Calculated properties

With DFT-r2SCAN, we obtain for NiPa (I213) a magnetic moment of 0.00 μB per atom.
Calculations on Ga6Co7Cr3 (P4/mmm) with DFT-r2SCAN (remark: the magnetic order is undecided) yield a magnetic moment of 0.21 μB per atom.
With DFT-r2SCAN, we obtain for Al3MnN4 (Cm) a magnetic moment of 0.50 μB per atom.
Calculations on Rh2RuCo3 (R32) with DFT-r2SCAN yield a magnetic moment of 1.39 μB per atom.
With DFT-r2SCAN, we obtain for Sc4B3Bi (P321) (remark: the magnetic order is undecided) a magnetic moment of 0.19 μB per atom.
With revTPSS, we obtain for Zr3Si (I-4) a magnetic moment of 0.00 μB per atom.
With DFT-r2SCAN, we obtain for Co4ZnS5 (I-4m2) a magnetic moment of 0.00 μB per atom.
With DFT-r2SCAN, we obtain for Pd5C3Bi (Amm2) a magnetic moment of 0.00 μB per atom.
Calculations on RuHfZnO6 (Pbcn) with r²SCAN+rVV10 yield a magnetic moment of 0.22 μB per atom.
With DFT-r2SCAN, we obtain for Ga2SrBaSe5 (P63/m) a magnetic moment of 0.00 μB per atom.
Calculations on RuCoNiO4 (Imma) with r²SCAN+U yield a magnetic moment of 0.43 μB per atom.
Calculations on Ni9Se2S4 (P321) with DFT-r2SCAN yield a magnetic moment of 0.00 μB per atom.
With r²SCAN+U, we obtain for Fe9F31 (P1) a magnetic moment of 0.12 μB per atom.
With DFT-r2SCAN, we obtain for SrCo2NbN3 (Cmcm) (remark: the magnetic order is undecided) a magnetic moment of 0.00 μB per atom.
With DFT-r2SCAN, we obtain for Mn3ScSi (P21/m) a magnetic moment of 0.00 μB per atom.
Calculations on Pd6Ni2B (Pmmm) with DFT-r2SCAN (remark: the magnetic order is undecided) yield a magnetic moment of 0.00 μB per atom.